Computed values

At the PBE level, chlorine at the fluorine position (6-fold site) in tetragonal perovskite CsAgF3 (16.7% Cl) shows an electronic DOS in a window of about ±0.4 eV centered on the Fermi energy of 0.171 states/eV per atom. According to WC, AuAg (R-3m) has an electronic DOS in a window of about ±0.2 eV centered on the Fermi energy of 0.292 states/eV per atom and an average v_F of 13.07 10⁵ m/s. According to PBEsol, a neutral magnesium vacancy in magnesium metasilicate (MgSiO3) (#155) (40-atom cell) has a theoretical largest gap near E_F of 4.423 eV and a theoretical gap between the highest occupied and lowest unoccupied levels of 0.053 eV. As measured, undoped MgSiO3 (enstatite, Pbca) has a band gap of 8.8 eV (300 K, normal-incidence specular reflectance). According to r²SCAN, Nb2WCN2 (#38) has an average volume per atom of 10.8 Å3/atom. According to rVV10, neutral antisite tungsten on the tellurium sublattice in WSeTe (#186) (24-atom cell) has an average outward breathing displacement of the defect's nearest neighbours of -0.233 Å and a maximum host-atom displacement of 0.256 Å. At the PBEsol level, Sr3CaZn2N4 (#38) shows a theoretical bandgap energy of 0.79 eV. At the PBEsol level, Cu6SbAsSe8 (Amm2) shows an electronic DOS in a window of about ±0.4 eV centered on the Fermi energy of 0.390 states/eV per atom and an E_mix (ref. Cu3SbSe4 and Cu3AsSe4, both I-42m) of 1.925 meV atom⁻¹. At the PBEsol level, V3Mn3Sn2 (#187) shows a unit cell dimension a of 5.496 Å, a c of 4.307 Å, a crystal density of 8.182 g/cm3, an average nearest-neighbour interatomic distance of 2.532 Å and an average distance d_avg from V to the 12 nearest atoms of 2.699 Å. At the PET-OMat-S (machine-learned potential) level, PdNiGe2 (#11) (remark: without LO-TO splitting) shows a highest Γ-point phonon frequency of 246 cm^-1. At the PBEsol level, Ca4Se3O (#221) shows a m_h* (harmonic average over directions) of 0.561 m_e, a Voigt–Reuss–Hill shear modulus of 39.05 GPa, a polycrystalline Young's modulus (Hill) of 95.53 GPa, a highest Gamma-point phonon wavenumber of the calculated cell of 256.0 cm^-1, a ν_VRH of 0.223 and a longitudinal wave speed c_L in a polycrystal of 5.416 km s⁻¹. According to PBEsol, the InGa2P3 (100) surface (#119) (5.9 Å film) has an E_surf of 0.84 J/m^2. At the LDA level, copper at the cobalt position in Fe7Co (#229) (1 in 4) shows a substitution energy of 0.58 eV. At the PBEsol level, ScGaAlN3 (#107) (under -2% of biaxial strain in the (001) plane) shows a unit cell dimension a of 2.987 Å and a c of 12.85 Å. At the PBEsol level, ordered Ta0.5Nb0.5P (#25) shows a unit cell dimension a of 3.317 Å, a lattice parameter b of 3.317 Å, a c of 11.28 Å, a crystal density of 8.984 g/cm3, an average nearest-neighbour interatomic distance of 2.515 Å and a minimum nearest-neighbour distance of 2.513 Å. According to vdW-DF-cx, the (001) surface of PdNi (Pmmn) (5.4 Å film) has a net spin moment of 0.59 μB per atom. At the SCAN level, CdAg (P4/mmm) shows an electronic DOS in a window of about ±0.4 eV centered on the Fermi energy of 0.250 states/eV per atom. According to PBEsol, aluminum at the cadmium position in ordered Cd0.5Hg0.5Se (#156) (1 in 9) has a unit cell dimension a of 4.344 Å, a c of 6.989 Å, a mean dopant-site bond length (CN = 4) of 2.447 Å and a change in average atomic volume of -0.424 %. According to LDA, an isolated sheet of CuSnO2 (#99) (4 layers) (remark: doubtful) has an energy of cleavage of 0.36 J/m^2. At the r2SCAN+rVV10 level, TiSn2Se6 (#164) (remark: doubtful: it includes the strain energy of another functional's geometry) shows a formation energy per atom of -0.71 eV atom⁻¹. At the MACE-MPA-0+D3(BJ) (machine-learned potential) level, a sheet of Sc2Te3 (R-3m) (3 layers) shows an energy of cleavage of 0.41 J/m^2. According to GLLB-SC, Cd2ZnS2Se (#44) has a theoretical smallest direct gap of 2.305 eV. At the PBEsol level, Sc3BiO4Se2 (#38) shows a crystal density of 6.064 g/cm3, an average nearest-neighbour interatomic distance of 2.285 Å, a unit cell dimension a of 5.187 Å, a lattice parameter b of 5.183 Å, a c of 11.53 Å and an average distance d_avg from Bi to the 4 nearest atoms of 2.303 Å. According to PBE+D3(BJ), the ordered Sn0.5Ge0.5O2 (001) surface (#14) (9.8 Å film) (remark: doubtful: it includes the strain energy of another functional's geometry) has an E_surf of 1.63 J/m^2. At the PET-MAD-S 1.6 (machine-learned potential) level, the B1 yttrium nitride (110) surface (10.3 Å film) shows an E_surf of 2.33 J/m^2.